First-principles data

r2SCAN meta-GGA predicts that Sr2IrPtGa4 in Amm2 (-0.75% biaxial strain in the (001) plane) has a N(E) within ~0.2 eV of EF of 0.421 states/eV per atom, a strain energy of 1.434 meV per atom and a mean in-plane stress (negative in compression) of -1.263 GPa.
HSE06 hybrid DFT predicts that MoWPt₄ in C2/m (biaxially strained by +1.6% in the (100) plane) has a N(E) within ~0.2 eV of EF of 0.461 states/eV per atom.
LDA (VWN) predicts that cubic Laves phase LaNi₂ has a N(E) within ~0.2 eV of EF of 0.595 states/eV per atom.
rMS-RPBEl predicts that Y₃Zn₂Ga in P3̄m1 (biaxially strained by +2.4% in the (0001) plane) has a N(E) within ~0.2 eV of EF of 0.823 states/eV per atom.
optB88-vdW predicts that CsInTe in Cmcm has a N(E) within ~0.2 eV of EF of 0.102 states/eV per atom.
MS1 predicts that NbPt₂SSe₅ in P3m1 has a N(E) within ~0.2 eV of EF of 0.265 states/eV per atom.
GAM gives SrAuCu₄ in P6̄m2 a N(E) within ~0.2 eV of EF of 0.436 states/eV per atom.
HSE06 hybrid DFT predicts that ScRhIn₅ in P4/mmm has a N(E) within ~0.2 eV of EF of 0.250 states/eV per atom.
vdW-DF-cx predicts that TaPd2 in Immm has a N(E) within ~0.2 eV of EF of 0.589 states/eV per atom and an average vF of 5.167 10⁵ m/s.
GGA-PBEsol gives TiBi₂FeO₆ in R3 a N(E) within ~0.2 eV of EF of 0.451 states/eV per atom, a spin polarization around the Fermi energy of -99.77 %, a polycrystalline shear modulus in the Voigt-Reuss-Hill approximation of 28.15 GPa, an aggregate Young's modulus Y (VRH) of 77.61 GPa, an elastic stiffness coefficient c11 of 189.7 GPa and an elastic stiffness coefficient c12 of 121.9 GPa.
vdW-DF predicts that NiPtAl₂ in P4/mmm (fixed RhPtAl₂ cell) has a N(E) within ~0.2 eV of EF of 0.498 states/eV per atom, an average vF of 5.969 10⁵ m/s and a largest local spin magnetic moment μ_spin of 0.000 μB.
SOGGA gives TiNbTe in P4/nmm (fixed TiNbSe cell) a N(E) within ~0.2 eV of EF of 0.751 states/eV per atom.